Computed values

compound  space group  theory  V/N [Å³ per atom]
RbNbPdAs2  #119  DFT-r2SCAN  25.1